First-principles data

compound; space group; system; functional; theoretical bandgap [eV]; measured
fluorite-type PtGa2; -; on the lattice of PtAl2; PW91; 0.0; unstrained PtGa2 (CaF2 type, Fm-3m): band gap 0 eV (a metal, no gap)
SnGeSi2O8; #35; -; HSE06@PBE; 4.4; -
K2AuAs; #63; +1% biaxial strain in the (001) plane; PBE; 1.0; -
LiPtO6Cl; P312; -; r2SCAN; 1.2; -
BaTiO3; Amm2; -; GLLB-SC; 4.1; BaTiO3 (tetragonal, P4mm): band gap 3.3 eV
InSe; -; sheet, -1.5% biaxial strain in its plane; HSE06@PBE; 2.3; -
dimanganese antimonide; #129; spins ferromagnetic; WC; 0.0; -
GeSiN2O; #8; -; LDA; 3.5; -
ordered Mg0.5Zn0.5Cu3; #123; +0.8% biaxial strain in the (110) plane; r2SCAN; 0.0; -
ZrWP2O2; #8; -; r2SCAN; 0.0; -
KNa2AsO4; I-42m; -; PBEsol; 3.6; -
GeZnO2; #99; -; LDA; 1.5; -
Si2GeO6; #21; -; PW91; 4.7; -
LiSr3SbO6; #167; -; r²SCAN+D3(BJ); 4.1; -
Ti3SnO8; C2/m; +2.4% biaxial strain in the (001) plane, other dimensions held; GFN1-xTB (tight binding); 1.4; -
ordered In0.875Al0.125N; #6; -0.5% biaxial strain in the (001) plane; PBE; 0.0; -
PbSrHfTiO6; #216; -; LAK; 3.3; -
carbon; #166; -3% biaxial strain in the (0001) plane, other dimensions held; HSE06; 0.0; unstrained C (diamond, Fd-3m): band gap 5.4 eV (298 K)
ScAsSe2Te; #160; -; optB88-vdW; 0.5; -
Ta3SbO10; #6; -0.8% uniaxial strain along [100]; HSE06@PBE; 3.6; -
KLiBi2O6; R32; -; revPBE; 0.3; -
RbKMg2F6; #225; -; MS2; 7.4; -
orthorhombic silicon disulfide; -; -; PBE+D3; 2.7; -
HfSn3O8; Pmmm; +4.5% biaxial strain in the (010) plane, other dimensions held; HSE06@PBE; 2.4; -